DFT results

Within WC, an isolated sheet of Pt2S3Se (Cm) (1 layer thick) (remark: doubtful: it includes the strain energy of another functional's geometry) is found to have an E_f of -0.39 eV/atom.

N3PSc4 (Pm-3m) was studied in GGA-PBEsol, where its E_f equals -1.60 eV/atom.

Within HSE, YInBi2 (P4/mmm) (remark: doubtful: it includes the strain energy of another functional's geometry) is found to have an E_f of -0.49 eV/atom.

chalcopyrite CuInSe2 (I-42d) was studied in r²SCAN+D3(BJ), where its E_f equals -0.53 eV/atom. In experiments on it, the formation enthalpy is -200 kJ/mol.

Within BLYP+D3(BJ), F18Ge2SnSr3 (R32) (remark: doubtful: it includes the strain energy of another functional's geometry) is found to have an E_f of -3.09 eV/atom.

Within GGA-PBEsol, Se4TaY (C2/c) is found to have an E_f of -1.11 eV/atom.

Within WC, HfS2 (Fd-3m) is found to have an E_f of -1.60 eV/atom.

CoHfInNi (F-43m) was studied in r²SCAN (remark: doubtful), where its E_f equals -0.38 eV/atom.

Within r²SCAN+D3(BJ)-ATM, C2HfN3Ti4 (I4mm) is found to have an E_f of -1.63 eV/atom.

F5K4Rb (C2/m) was studied in MS0 (remark: doubtful: it includes the strain energy of another functional's geometry), where its E_f equals -2.75 eV/atom.

Pd6AgAl2 (Fmmm) was studied in HSE, where its E_f equals -0.68 eV/atom.

Ag8Rh (I4/mmm) was studied in r²SCAN+SOC (remark: doubtful: it includes the strain energy of another functional's geometry), where its E_f equals 0.08 eV/atom.

CaScBi2 (R-3m) was studied in WC (remark: doubtful: it includes the strain energy of another functional's geometry), where its E_f equals -0.73 eV/atom.

CaRhZn (Pnma) was studied in rMS-RPBEl (remark: doubtful: it includes the strain energy of another functional's geometry), where its E_f equals -0.35 eV/atom.

CaLa4MgS4Se2 (Pm) was studied in r²SCAN, where its E_f equals -2.19 eV/atom.

Hf2Ni2Si3Zr (C2/m) was studied in TM (remark: doubtful: it includes the strain energy of another functional's geometry), where its E_f equals -1.00 eV/atom.

Within PET-MAD-S 1.6+D3(BJ) (machine-learned potential), InGaSTe (R3m) is found to have an E_f of -0.58 eV/atom.

Within GGA-PBEsol, Hf2NiAg3 (P4mm) is found to have an E_f of -0.16 eV/atom.

In2SeTe (Cm) was studied in PBEsol+D3(BJ) (remark: doubtful: it includes the strain energy of another functional's geometry), where its E_f equals -0.28 eV/atom.

Ag2Al2STe3 (C2) was studied in rMS-RPBEl (remark: doubtful: it includes the strain energy of another functional's geometry), where its E_f equals -0.43 eV/atom.

Within LDA, Cu2InSn (Pmmn) (remark: doubtful: it includes the strain energy of another functional's geometry) is found to have an E_f of 0.00 eV/atom.

BiSbSe2Te (P21/m) was studied in r²SCAN+D3(BJ), where its E_f equals -0.28 eV/atom.

Within r²SCAN+SOC, CaInMg (P-62m) (remark: doubtful: it includes the strain energy of another functional's geometry) is found to have an E_f of -0.42 eV/atom.

Mg5In4Al (P4/mmm) was studied in r²SCAN, where its E_f equals -0.10 eV/atom.